Simulation summary

| crystal | symmetry | system | theory | remark | result |
|---|---|---|---|---|---|
| AlHCl2 adsorbed on Al/Cu-terminated η2-CuAl(001) (axes b < c < a) | - | - | detailed balance with unit sticking on rev-vdW-DF2 | this method missed its lab check on binding energies | log10 of the thermal desorption rate constant k_des in s⁻¹ at 200 °C -4.5; log10 of the thermal desorption rate constant k_des in s⁻¹ at 300 °C -0.8; log10 of the thermal desorption rate constant k_des in s⁻¹ at 400 °C 1.7 |
| a-In-Zn-O (cation ratio In:Zn = 1:2) | - | O atom (bonded to 2 In and 2 Zn; to 1 In and 2 Zn without the defect; 3.96 Å from the defect) at an O vacancy (charge +2; the missing O was bonded to 1 In and 3 Zn; nearest metals Zn at 2.0 Å, Zn at 2.1 Å, Zn at 2.5 Å, In at 2.8 Å and In at 2.9 Å) | r2SCAN meta-GGA | not checked against measurements; a learned potential made the glass; includes a lasting rearrangement of the glass; without the cell's charged background, about 0.2 eV higher per unit of positive charge; with the core hole its sign may differ | O 1s binding energy shift in the initial-state approximation, relative to the O mean in the pristine film -0.01 eV; initial-state O 1s core-level binding energy shift relative to the same atom in the defect-free structure 0.36 eV |
| amorphous In-Ga oxide (In:Ga = 1:5) | - | O atom (neighbours Ga at 1.89 Å (which has 3 O), Ga at 1.90 Å (5 O), Ga at 1.93 Å (5 O); 2.57 Å from the defect) at an O vacancy with one H 2.1 Å away (charge 0; as H on metal; the missing O was bonded to 3 Ga; the metals nearest to the vacant site are Ga at 1.7 Å, Ga at 2.2 Å, Ga at 2.4 Å, Ga at 3.2 Å and Ga at 3.4 Å) | r2SCAN meta-GGA | not checked against measurements; a learned potential made the glass; this form is never the stable one in HSE06 | ¹⁷O Fermi contact term -64.0 MHz; ¹⁷O hyperfine tensor eigenvalue closest to zero -50.4 MHz; ¹⁷O hyperfine principal value (intermediate in magnitude) -50.9 MHz; principal ¹⁷O HFCC (largest in magnitude) -90.7 MHz |
| a-In-Zn-O (cation ratio In:Zn = 1:5) | - | O atom (of a hydroxyl; neighbours Zn at 2.01 Å (which has 4 O), Zn at 2.09 Å (4 O), In at 2.24 Å (5 O); H at 0.988 Å; 0.99 Å from the defect) at two interstitial H from a split H2 (charge 0; as one H on metal and a hydroxyl; the metals nearest to either H are Zn at 1.6 Å, Zn at 2.4 Å, Zn at 2.5 Å, In at 2.6 Å and In at 2.7 Å) | HSE06 on r²SCAN geometries | such values missed their lab check; a learned potential made the glass; includes a lasting rearrangement of the glass | ¹⁷O quadrupolar coupling constant C_Q -4.40 MHz; quadrupole asymmetry parameter η 0.59 |
| alpha-Al2O3 | R-3c | Ca on Al's site next to La on Al's site, charge 0, spin 1/2, about C1 symmetry, nucleus: La with 10 O at 2.14 to 2.99 Å, part of the defect, 4.09 Å from the atom with the most spin | DD-PBE0 on HSE06 geometries | the isotropic part lacks core polarization | isotropic HFCC for lanthanum-139 71.3 MHz; b(¹³⁹La) (A∥ = a_iso + 2b) 50.8 MHz |
| InGaZnO4 (amorphous, low density, 5.53 g/cm³) | - | O atom (bonded to 1 Ga and 3 Zn; 2.66 Å from the defect) at interstitial H (charge +1; as a hydroxyl; nearest metals Ga at 2.3 Å, Zn at 2.4 Å, Zn at 2.5 Å, Zn at 2.5 Å and Ga at 2.9 Å) | r2SCAN meta-GGA | such values missed their lab check; a learned potential made the glass | ¹⁷O quadrupolar coupling constant C_Q 3.38 MHz; quadrupole asymmetry parameter η 0.42 |
| As vacancy with added O near the interface of Al2O3 on GaAs(001) terminated by arsenic | - | 0.7 Å below the upper Al2O3/As-terminated GaAs(001) interface (interface 1), in the GaAs | HSE06 hybrid DFT | one site in one model | net magnetic moment (spin only) in charge state 0 1 μB; d(O–Al), shortest bond of the O atom, q = 0 1.717 Å; partial charge of the oxygen atom from intrinsic atomic orbitals, charge state 0 -0.95 e; highest Hirshfeld atomic spin density, on Ga, q = 0 0.28 μB |
| nickel disilicide | Fm-3m | silver diffusing by the vacancy mechanism, substituting for Si, as a complex with a vacant Si site | r2SCAN meta-GGA | - | QTAIM charge of Ag in the ground-state configuration -0.16 e; m_Ag, lowest-energy state 0 μB; ΔV_rel (ground state) -6.7 Å^3; minimum Ag-Ni distance in the ground state 2.52 Å; minimum Ag-Si distance in the ground state 2.65 Å |
| C-type yttrium oxide | - | vacancy on the oxygen sublattice paired with fluorine at the oxygen position, in the energetically most favorable arrangement on its migration route | HSE06 hybrid DFT | the pair may not be bound; a rival form or path lies close; not checked against measurements | algebraically smallest eigenvalue of Pij, the elastic dipole tensor, in the +3 charge state with EF at the valence-band edge (positive if the crystal expands) 2.2 eV; middle principal elastic dipole moment at charge +3, Fermi level at VBM (sign convention: positive expands the crystal) 5.5 eV; P_max(q = +3, EF = E_VBM), largest eigenvalue of the elastic dipole tensor (positive = expansion) 7.1 eV |
| Ag substituting for Ru at the Σ3 (111)[1-10] symmetric tilt grain boundary in CsCl-type RuAl | - | GB solute coverage = 1.62 atoms nm⁻² | LAK + Landauer transport | the same calculation in r2SCAN missed its lab check on pure metals' clean boundaries; the solute hardly binds there; the solute's site lies off the boundary plane; may not be converged | impurity-induced excess boundary resistance (resistance × area) 0.030 fΩ m²; AR 1.55 fΩ m²; average electron reflection coefficient 68.3 %; ballistic Landauer conductance per unit area 0.4391 ×10¹⁵ S/m² |
| solid Mn(C5H4I)(CO)3 (C5H4I has SMILES Ic1cc[cH-]c1) | - | molecular solid, SG P212121, 4 f.u./primitive cell | PBE0-D4//rev-vdW-DF2 | the same calculation in rev-vdW-DF2 missed its lab check on differences between like compounds; melting and decomposition are ignored; this method overstates metal-organics' vapor pressures, on average over tenfold; a very soft mode may overstate the entropy and pressure | base-10 logarithm of the vapor pressure in Pa at 0 °C 0.0; base-10 logarithm of the vapor pressure in Pa at 25 °C 1.4; base-10 logarithm of the vapor pressure in Pa at 50 °C 2.5; base-10 logarithm of the vapor pressure in Pa at 100 °C 4.3; equilibrium sublimation temperature at p = 1 Torr 314 K |
| B2H6 adsorbed on fluorinated bixbyite In2O3(111), with 3.4 bridging F per nm² | - | coverage 0.56 per nm², intact | HSE06-D3//r²SCAN+rVV10 | not checked against measurements; at best metastable, as a reacted form is lower in r2SCAN+rVV10 | adsorption energy (negative if bound) -0.56 eV |
| a free-standing (-111) film of 6 cation layers cut from monoclinic (P21/c) HfO2 | - | with 2 H2O taken up on each face, doped with 1 Al for Hf and 1 interstitial H per 44 Å² cell, dopants in the middle layers | r²SCAN on r²SCAN+rVV10 geometries | not checked against measurements | E_sol (from α-Al2O3 and H2O, releasing m-HfO2) 1.101 eV per Al |
| the gas-phase dissociation SeMe(NiPr2) → SeMe + NiPr2 | - | - | B2GP-PLYP-D3(BJ)//ωB97X-D3(BJ) | not checked against measurements | 0 K bond dissociation energy 1.97 eV |
| a bilayer of GaSe-type GaInS2 (S-Ga-In-S from the bottom) in AbbA CaaC stacking | - | sites lettered from the bottom, anions in capitals | DFT-LDA | not checked against measurements | relative energy with respect to AbbA BccB stacking 4.49 meV per unit cell; spacing of the atomic planes bounding the van der Waals gap 2.918 Å; Δφ (electrostatic potential in vacuum, above minus below) -726.3 mV; interlayer shear mode of rigid layers 15.7 cm⁻¹; out-of-plane rigid-layer mode frequency 28.3 cm⁻¹ |
| antiparallel (AP) bilayer with CdCl2 above ZrSe2 in the sliding transition from initial AbC AcB to final AbC BaC stacking | - | site letters run upward, cations lowercase and anions uppercase, layers constrained to equal in-plane lattice constants | DFT-LDA | not checked against measurements; the LDA lacks long-range dispersion | binding energy between the layers in the AbC AcB stacking 9.10 meV/Å² |